Simulation summary

Task: estimate the r2SCAN result for a (10-12)-oriented surface of TiMg2O3 [P63/mmc, #194].
Answer: surface energy 1.6 J/m²

Task: estimate the optB86b-vdW result for a (001)-oriented surface of Cu2GeI4 [P2/m, #10].
Answer: surface energy 0.1 J/m²

Q: What does r2SCAN give for the (130) surface of AcNiGe2 [Cmcm] (no spin)?
A: The surface energy is 0.9 J/m².

Task: estimate the r2SCAN result for a (11-20)-oriented surface of MgF2 [P-31m, #162].
Answer: surface energy 0.8 J/m²

Task: estimate the r2SCAN+D4 result for a (001)-oriented surface of ScOI [P4/nmm, #129].
Answer: surface energy 0.1 J/m²

Task: estimate the r2SCAN+rVV10 result for a (001)-oriented surface of Zr12P13Se11 [Pmm2, #25].
Answer: surface energy 0.4 J/m²

Q: What does r2SCAN+rVV10 give for a (10-12)-oriented surface of ZnPtBa [P63/mmc, #194]?
A: The surface energy is 0.8 J/m².

Q: What does r2SCAN+rVV10 give for a (111)-oriented surface of antiperovskite SnYb3O [Pm-3m, #221]?
A: The surface energy is 1.4 J/m².